At the optB88-vdW//rev-vdW-DF2 level, CH₃CCH₃_ads → CH₃CCH₂_ads + H_ads on aluminum-terminated Ni₂Al₃(101̄1) (remark: the same calculation in rev-vdW-DF2 missed its lab check) shows an activation energy from the adsorbed reactant of 1.06 eV.
At the rev-vdW-DF2 level, the reaction Ta(CH3)3Cl2* → Ta(CH3)2Cl2* + CH3* on Si-terminated TaSi2(10-12) precovered with 6.5 I per nm² (1.53 nm² cell) (remark: this method missed its lab check on clean surfaces' barriers; the surface itself rearranges; an adsorbed state may be short-lived; the layer rearranges into a higher form than its reference, and a lower one may exist; the search may have missed a lower arrangement of the layer; only an estimate, as no saddle converged) shows an activation energy from the adsorbed reactant of 1.80 eV.
According to r2SCAN+rVV10//rev-vdW-DF2, the reaction CH3OH* → CH3O* + H* on Al-terminated NiAl(100) (remark: the same calculation in rev-vdW-DF2 missed its lab check) has an activation energy from the adsorbed reactant of 0.33 eV and an apparent activation energy relative to the gas-phase reactant of -0.83 eV.
According to rev-vdW-DF2, RuH(PF₃)₃* → Ru(PF₃)₃* + H* on Al/Ru-terminated RuAl(110) (remark: this method missed its lab check; the saddle has no imaginary mode on a rigid slab) has an activation energy from the adsorbed reactant of 0.01 eV.
At the RPBE//rev-vdW-DF2 level, the reaction HI* → H* + I* on Ru(0001) precovered with 1.3 hfac per nm² (1.59 nm² cell, hfac: hexafluoroacetylacetonate) (remark: the saddle is mainly another motion than the bond's breaking) shows an activation energy from the adsorbed reactant of 0.12 eV and an E_TS − E(separately adsorbed products) of 2.27 eV.
At the r2SCAN+rVV10//rev-vdW-DF2 level, the elementary step AlH₃I* → AlH₂I* + H* on the Al/Cu-terminated η2-CuAl(001) surface, with cell axes ordered b < c < a (remark: the same calculation in rev-vdW-DF2 missed its lab check) shows an activation energy from the adsorbed reactant of 0.59 eV.
According to rev-vdW-DF2, CH₃CHCHC* → CH₂CHCHC* + H* on Al/Cu-terminated θ-CuAl₂(101) (remark: this method missed its lab check) has an activation energy from the adsorbed reactant of 1.26 eV.
According to optB88-vdW//rev-vdW-DF2, the reaction Ti(N(CH3)2)Cl* → TiCl* + N(CH3)2* on Si/Ti-terminated Ti5Si3(0001) (remark: the same calculation in rev-vdW-DF2 missed its lab check; the program warned about an electronic state) has an activation energy from the adsorbed reactant of 0.52 eV.
At the rev-vdW-DF2 level, bond scission in SiH₃CH₃* to give CH₃* and SiH₃* on Si-terminated NbSi₂(101̄2) with a pre-existing F adlayer of 16.3 atoms per nm² (1.53 nm² cell) (remark: this method missed its lab check on clean surfaces' barriers; the surface itself rearranges; it may split as it lands; the layer has a lower arrangement that the search missed; the layer rearranges into a higher form than its reference, and a lower one may exist; may include a further rebuilding of the surface; a lower path, on which other bonds change too, may exist) shows an activation energy from the adsorbed reactant of 4.57 eV.
At the RPBE//rev-vdW-DF2 level, the CHCHCH* fragmentation step giving C₂H₂* + CH* on a CoSi₂(110) slab with an Co/Si mixed termination (remark: the barrier may be too low, as DFT didn't follow the whole path; a much lower path may exist) shows an activation energy from the adsorbed reactant of 2.24 eV.
At the rev-vdW-DF2 level, the F-transfer step from adsorbed CF₂C(O)O to the Ir(100) surface, CF₂C(O)O* → CFC(O)O* + F* (remark: this method missed its lab check) shows an activation energy from the adsorbed reactant of 0.64 eV.
At the optB88-vdW//rev-vdW-DF2 level, the reaction Sc(Me-amd)Cp2* → Sc(cyclo[CCHCHCHCH])(Me-amd)(Cp)* + H* on Al/Sc-terminated Al3Sc(111) precovered with 2.0 Me-amd per nm² (2.03 nm² cell, Me-amd: N,N'-dimethylacetamidinate) (remark: the same calculation in rev-vdW-DF2 missed its lab check on clean surfaces' barriers) shows an activation energy from the adsorbed reactant of 1.24 eV.